Li₆SeO₆ (R3̄) was studied in r²SCAN, where its Vzz(O) equals 15.0 ×10²¹ V/m², its ηQ(O) equals 0.07, its absolute value of the nuclear quadrupole coupling constant of oxygen equals 9.30 MHz and its highest pure quadrupole resonance frequency of oxygen equals 2.79 MHz.
LaAu₃In₄ (P4/mmm) was studied in r²SCAN, where its Vzz(La) equals 10.8 ×10²¹ V/m², its ηQ(La) equals 0.00, its absolute value of the nuclear quadrupole coupling constant of lanthanum equals 53.9 MHz, its highest pure quadrupole resonance frequency of lanthanum equals 11.6 MHz, its Vzz(In) equals -2.40 ×10²¹ V/m² and its ηQ(In) equals 0.30.
Within r²SCAN, Mg₂Ni₂₁P₆ (Fm3̄m) is found to have a Vzz(Mg) of 0.00 ×10²¹ V/m², a Vzz(P) of 1.89 ×10²¹ V/m² and a ηQ(P) of 0.00.
Within r2SCAN+U+rVV10, AgCo2Br6 (C2/c) is found to have a Vzz(Ag) of -5.09 ×10²¹ V/m², a ηQ(Ag) of 0.03, a Vzz(Co) of -1.50 ×10²¹ V/m², a ηQ(Co) of 0.85, an absolute value of the nuclear quadrupole coupling constant of cobalt of 15.2 MHz and a highest pure quadrupole resonance frequency of cobalt of 3.01 MHz.
K3PtHS2O6Cl2 (Cmc21) was studied in r²SCAN, where its Vzz(H) equals 0.56 ×10²¹ V/m², its ηQ(H) equals 0.92, its absolute value of the nuclear quadrupole coupling constant of hydrogen equals 0.039 MHz, its highest pure quadrupole resonance frequency of hydrogen equals 0.038 MHz, its Vzz(S) equals -7.57 ×10²¹ V/m² and its ηQ(S) equals 0.49.
Within r²SCAN, LaMgCu5 (Pnma) is found to have a Vzz(La) of 4.17 ×10²¹ V/m², a ηQ(La) of 0.14, an absolute value of the nuclear quadrupole coupling constant of lanthanum of 20.8 MHz, a highest pure quadrupole resonance frequency of lanthanum of 4.44 MHz, a Vzz(Mg) of -0.28 ×10²¹ V/m² and a ηQ(Mg) of 0.79.
Within r2SCAN+rVV10, Cs2PbCe2Se6 (C2/m) is found to have a Vzz(Cs) of -9.75 ×10²¹ V/m², a ηQ(Cs) of 0.33, an absolute value of the nuclear quadrupole coupling constant of cesium of 0.809 MHz, a highest pure quadrupole resonance frequency of cesium of 0.171 MHz, a Vzz(Pb) of -2.54 ×10²¹ V/m² and a ηQ(Pb) of 0.38.
Ba₂SrSbO₆ (R3̄) was studied in r²SCAN, where its Vzz(O) equals 4.01 ×10²¹ V/m², its ηQ(O) equals 0.41, its absolute value of the nuclear quadrupole coupling constant of oxygen equals 2.48 MHz and its highest pure quadrupole resonance frequency of oxygen equals 0.721 MHz.
YNi4CuSn2 (R-3m) was studied in r²SCAN, where its Vzz(Sn) equals 9.82 ×10²¹ V/m² and its ηQ(Sn) equals 0.00.
Within r2SCAN+rVV10, Ta₂PtS₅ (Cmcm) is found to have a Vzz(Ta) of 4.63 ×10²¹ V/m², a ηQ(Ta) of 0.65, an absolute value of the nuclear quadrupole coupling constant of tantalum of 355 MHz and a highest pure quadrupole resonance frequency of tantalum of 72.7 MHz.
Within r²SCAN, CaCu₃Ga₂ (P6/mmm) is found to have a Vzz(Ca) of 0.41 ×10²¹ V/m², a ηQ(Ca) of 0.00, an absolute value of the nuclear quadrupole coupling constant of calcium of 0.403 MHz, a highest pure quadrupole resonance frequency of calcium of 0.086 MHz, a Vzz(Cu) of 0.94 ×10²¹ V/m² and a ηQ(Cu) of 0.94.
Cr₅Rh₆Ge (Immm) was studied in r²SCAN, where its Vzz(Ge) equals 2.46 ×10²¹ V/m², its ηQ(Ge) equals 0.08, its absolute value of the nuclear quadrupole coupling constant of germanium equals 11.7 MHz and its highest pure quadrupole resonance frequency of germanium equals 1.94 MHz.
Within r²SCAN, KNaPdH₄ (I4̄m2) is found to have a Vzz(K) of -1.36 ×10²¹ V/m², a ηQ(K) of 0.00, an absolute value of the nuclear quadrupole coupling constant of potassium of 1.98 MHz, a highest pure quadrupole resonance frequency of potassium of 0.990 MHz, a Vzz(Na) of -0.26 ×10²¹ V/m² and a ηQ(Na) of 0.00.
Within r²SCAN, Nb₂V₄Mo₃ (C2/m) is found to have a Vzz(Nb) of 0.87 ×10²¹ V/m², a ηQ(Nb) of 0.48, an absolute value of the nuclear quadrupole coupling constant of niobium of 6.74 MHz and a highest pure quadrupole resonance frequency of niobium of 1.10 MHz.
Within r2SCAN+U, LiFeGe₂O₆ (C2/c) is found to have a Vzz(Li) of -0.124 ×10²¹ V/m², a ηQ(Li) of 0.29, an absolute value of the nuclear quadrupole coupling constant of lithium of 0.120 MHz, a highest pure quadrupole resonance frequency of lithium of 0.061 MHz, a Vzz(Fe) of 0.91 ×10²¹ V/m² and a ηQ(Fe) of 0.17.
Within r2SCAN+U+rVV10, V2WBr12 (C2/m) is found to have a Vzz(V) of -8.25 ×10²¹ V/m², a ηQ(V) of 0.02, an absolute value of the nuclear quadrupole coupling constant of vanadium of 10.4 MHz, a highest pure quadrupole resonance frequency of vanadium of 2.22 MHz, a Vzz(W) of 0.52 ×10²¹ V/m² and a ηQ(W) of 0.11.
Within r²SCAN, CaFe₂Ge₂ (C2/m) is found to have a Vzz(Ca) of -0.96 ×10²¹ V/m², a ηQ(Ca) of 0.19, an absolute value of the nuclear quadrupole coupling constant of calcium of 0.946 MHz, a highest pure quadrupole resonance frequency of calcium of 0.202 MHz, a Vzz(Fe) of -1.01 ×10²¹ V/m² and a ηQ(Fe) of 0.32.
Within r²SCAN, La₃Mg (C2/m) is found to have a Vzz(Mg) of -0.64 ×10²¹ V/m², a ηQ(Mg) of 0.95, an absolute value of the nuclear quadrupole coupling constant of magnesium of 3.08 MHz and a highest pure quadrupole resonance frequency of magnesium of 0.822 MHz.
Zn₂Sn₂Sb₃As (C2) was studied in r2SCAN+rVV10, where its Vzz(As) equals -15.4 ×10²¹ V/m², its ηQ(As) equals 0.64, its absolute value of the nuclear quadrupole coupling constant of arsenic equals 116 MHz and its highest pure quadrupole resonance frequency of arsenic equals 61.9 MHz.
ordered SrTe₀.₅S₀.₅ (R3̄m) was studied in r2SCAN+rVV10, where its Vzz(Sr) equals 0.33 ×10²¹ V/m², its ηQ(Sr) equals 0.00, its absolute value of the nuclear quadrupole coupling constant of strontium equals 2.46 MHz, its highest pure quadrupole resonance frequency of strontium equals 0.411 MHz, its Vzz(Te) equals 6.14 ×10²¹ V/m² and its ηQ(Te) equals 0.00.
Within r²SCAN, LiPdPt6 (Fm-3m) is found to have a Vzz(Li) of 0.00 ×10²¹ V/m² and a Vzz(Pd) of 0.00 ×10²¹ V/m².
Within r2SCAN+rVV10, ordered RaBr₀.₅Cl₁.₅ (P4̄m2) is found to have a Vzz(Ra) of -1.53 ×10²¹ V/m², a ηQ(Ra) of 0.94, a Vzz(Br) of 0.72 ×10²¹ V/m², a ηQ(Br) of 0.00, an absolute value of the nuclear quadrupole coupling constant of bromine of 5.39 MHz and a highest pure quadrupole resonance frequency of bromine of 2.70 MHz.
ordered CaGa₀.₅Al₀.₅ (P4/mmm) was studied in r²SCAN, where its Vzz(Ca) equals 0.04 ×10²¹ V/m², its Vzz(Ga) equals 0.15 ×10²¹ V/m², its ηQ(Ga) equals 0.00, its absolute value of the nuclear quadrupole coupling constant of gallium equals 0.630 MHz, its highest pure quadrupole resonance frequency of gallium equals 0.315 MHz and its Vzz(Al) equals -0.04 ×10²¹ V/m².
Within r²SCAN, NbMoZn4 (F-43m) is found to have a Vzz(Nb) of 0.00 ×10²¹ V/m², a Vzz(Mo) of 0.00 ×10²¹ V/m², a Vzz(Zn) of 2.83 ×10²¹ V/m², a ηQ(Zn) of 0.00, an absolute value of the nuclear quadrupole coupling constant of zinc of 8.36 MHz and a highest pure quadrupole resonance frequency of zinc of 2.51 MHz.
SnN₂Se₂ (C2/m) was studied in r2SCAN+rVV10, where its Vzz(Sn) equals -0.26 ×10²¹ V/m², its ηQ(Sn) equals 0.11, its Vzz(N) equals -11.4 ×10²¹ V/m², its ηQ(N) equals 0.01, its absolute value of the nuclear quadrupole coupling constant of nitrogen equals 5.65 MHz and its highest pure quadrupole resonance frequency of nitrogen equals 4.25 MHz.
Within r²SCAN, Hf₅CrSb₂ (I4/mcm) is found to have a Vzz(Cr) of -1.10 ×10²¹ V/m², a ηQ(Cr) of 0.00, an absolute value of the nuclear quadrupole coupling constant of chromium of 3.98 MHz, a highest pure quadrupole resonance frequency of chromium of 1.99 MHz, a Vzz(Sb) of 14.3 ×10²¹ V/m² and a ηQ(Sb) of 0.79.
Within r²SCAN, TaPd5As (P4/mmm) is found to have a Vzz(Ta) of 6.39 ×10²¹ V/m², a ηQ(Ta) of 0.00, an absolute value of the nuclear quadrupole coupling constant of tantalum of 490 MHz, a highest pure quadrupole resonance frequency of tantalum of 105 MHz, a Vzz(As) of 9.09 ×10²¹ V/m² and a ηQ(As) of 0.00.
Within r²SCAN, Tl2Ba2AgO6 (C2/m) is found to have a Vzz(Tl) of -75.0 ×10²¹ V/m², a ηQ(Tl) of 0.14, a Vzz(Ag) of 8.21 ×10²¹ V/m², a ηQ(Ag) of 0.10, a Vzz(Ba) of -2.59 ×10²¹ V/m² and a ηQ(Ba) of 0.59.
Within r2SCAN+rVV10, Pt(HF2)F4 (C2/m) is found to have a Vzz(H) of 0.90 ×10²¹ V/m², a ηQ(H) of 0.44, an absolute value of the nuclear quadrupole coupling constant of hydrogen of 0.062 MHz and a highest pure quadrupole resonance frequency of hydrogen of 0.053 MHz.
Zr3SnB (Cmcm) was studied in r²SCAN, where its Vzz(Sn) equals 16.2 ×10²¹ V/m², its ηQ(Sn) equals 0.62, its Vzz(B) equals 0.25 ×10²¹ V/m², its ηQ(B) equals 0.11, its absolute value of the nuclear quadrupole coupling constant of boron equals 0.249 MHz and its highest pure quadrupole resonance frequency of boron equals 0.125 MHz.
AgMg₂AlSe₄ (I4̄2m) was studied in r2SCAN+rVV10, where its Vzz(Ag) equals 4.24 ×10²¹ V/m², its ηQ(Ag) equals 0.00, its Vzz(Mg) equals 0.183 ×10²¹ V/m², its ηQ(Mg) equals 0.00, its absolute value of the nuclear quadrupole coupling constant of magnesium equals 0.878 MHz and its highest pure quadrupole resonance frequency of magnesium equals 0.263 MHz.
Within r2SCAN+U+rVV10, K₃Mn₂Cl₇ (I4/mmm) is found to have a Vzz(Mn) of -1.02 ×10²¹ V/m², a ηQ(Mn) of 0.00, an absolute value of the nuclear quadrupole coupling constant of manganese of 8.16 MHz and a highest pure quadrupole resonance frequency of manganese of 2.45 MHz.